{"compound": "Al3B3N4P2", "space_group": "Amm2", "method": "PBE+D3(BJ)", "mean density of states in a window of roughly ±0.4 eV centred on E_F [states/eV per atom]": 0.163}
{"compound": "AuCuSn2", "space_group": "R3", "system": "(0001) biaxial strain, ε = -1%", "method": "r2SCAN meta-GGA", "mean density of states in a window of roughly ±0.4 eV centred on E_F [states/eV per atom]": 0.326, "E(ε) − E(0) [meV per atom]": 2.560, "average in-plane stress (tensile positive) [GPa]": -1.754}
{"compound": "Ti3Mo5N8", "space_group": "Pmm2", "system": "+3% uniaxial strain along [001]", "method": "r2SCAN meta-GGA", "mean density of states in a window of roughly ±0.4 eV centred on E_F [states/eV per atom]": 0.323, "E(ε) − E(0) [meV per atom]": 12.93, "uniaxial tensile stress (negative in compression) [GPa]": 13.91}
{"compound": "W3ReS4Se4", "space_group": "P3m1", "system": "(0001) biaxial strain, ε = -1%", "method": "GFN1-xTB (tight binding)", "mean density of states in a window of roughly ±0.4 eV centred on E_F [states/eV per atom]": 0.287}
{"compound": "HfMoC", "space_group": "Pnma", "method": "DFT (PBE)", "mean density of states in a window of roughly ±0.4 eV centred on E_F [states/eV per atom]": 0.541}
{"compound": "AuCu5Sn6", "space_group": "P-3m1", "system": "-3% biaxial strain in the (10-10) plane", "method": "DFT (PBEsol)", "mean density of states in a window of roughly ±0.4 eV centred on E_F [states/eV per atom]": 0.327, "E(ε) − E(0) [meV per atom]": 16.50, "average in-plane stress (tensile positive) [GPa]": -4.633}
{"compound": "Fe5CoNi2B8", "space_group": "Pm", "system": "+2% uniaxial strain along [100]", "method": "rSCAN", "mean density of states in a window of roughly ±0.4 eV centred on E_F [states/eV per atom]": 0.465, "spin polarization near E_F [%]": -19.24, "maximum site-projected spin moment [Bohr magnetons]": 2.317}
{"compound": "Pt3NiSi4", "space_group": "Cmc2_1", "method": "DFT (PBEsol)", "mean density of states in a window of roughly ±0.4 eV centred on E_F [states/eV per atom]": 0.259}
{"compound": "rock-salt GdS", "method": "DFT (PBEsol)", "mean density of states in a window of roughly ±0.4 eV centred on E_F [states/eV per atom]": 0.851, "maximum site-projected spin moment [Bohr magnetons]": 6.723}
{"compound": "TaMoB4", "space_group": "P-6m2", "method": "TPSS", "mean density of states in a window of roughly ±0.4 eV centred on E_F [states/eV per atom]": 0.248}
{"compound": "ZrTa3Si8", "space_group": "Amm2", "method": "DFT (PBE)", "mean density of states in a window of roughly ±0.4 eV centred on E_F [states/eV per atom]": 0.422}
{"compound": "ordered PdTe0.5Se1.5", "space_group": "P2_1", "system": "(010) biaxial strain, ε = -0.75%", "method": "DFT (PBE)", "mean density of states in a window of roughly ±0.4 eV centred on E_F [states/eV per atom]": 0.565}